{"compound": "bare W(110) vs. amorphous Si3N4, NH2 and NH densities 4.3 and 4.3 nm⁻²", "system": "initial uptake of Hf(NO3)4 after the inhibitor aniline (100 Pa; a full layer wherever it stays), precursor at 10 Pa", "method": "transition-state theory on rev-vdW-DF2//r2SCAN+rVV10 (no better than guessing on published processes)", "remark": "this method missed its lab check on sticking probabilities; first steps on ideal surfaces, not a film's selectivity; one patch of a glass that a learned potential made; the slab has a lower form; this approach missed its lab check on selectivity; uptake on Si3N4 may be too high; uptake on W(110) is rough", "lg of the substrate-to-substrate uptake rate ratio, W(110) divided by Si3N4, T = 250 °C": 2.7, "lg of the substrate-to-substrate uptake rate ratio, W(110) divided by Si3N4, T = 350 °C": 3.4}